DFT results

With rVV10, we obtain for a sheet of GeBiSbTe4 (R3m) (1 layer) (remark: doubtful) an ionization energy of 5.17 eV.
Calculations on CoNiAl2 (P4/mmm) with DFT (LDA) (remark: doubtful: it includes the strain energy of another functional's geometry) yield a formation energy per atom of -0.64 eV/atom.
With DFT (PBE), we obtain for In3SbPAs (P3m1) an a-axis lattice constant of 4.425 Å, a c lattice constant of 10.88 Å, a mass per unit volume of 5.150 g/cm3, a mean NN distance of 2.666 Å, a mean P–neighbor distance (4 nearest neighbors) of 2.644 Å and a mean Sb–neighbor distance (4 nearest neighbors) of 2.808 Å.
With DFT (PBEsol), we obtain for the (10-11) surface of BaCd2Sb2 (P-3m1) (7.5 Å film) an E_vac − E_CBM of 3.27 eV.
Calculations on beta-Nb2N (P-31m) with r2SCAN+rVV10 yield a D(E) averaged from about 0.4 eV below to about 0.4 eV above EF of 0.394 states/eV per atom.
With WC, we obtain for ordered Hf0.5Ti0.5O2 (P2/c) a calculated E_gap of 2.82 eV. When Hf0.5Ti0.5O2 (orthorhombic, Pbcn) is measured, the optical gap is 3.42 eV (film, as deposited, indirect allowed transition, XPS Hf:Ti 0.48:0.52, optical absorption).
With HSE06@PBE, we obtain for a neutral Si self-interstitial in SiO2 (C2) (supercell size: 24 atoms) a calculated largest spacing between adjacent energy levels near the Fermi level of 4.049 eV and a calculated HOMO-LUMO gap of 4.049 eV. As measured, undoped SiO2 (amorphous, fused silica) has a band gap of 9.0 eV (298 K).
With DFT (PBE), we obtain for a (110)-oriented CrAu4 surface (I4/m) (9.3 Å thin film) a net spin moment of 0.80 μB/atom.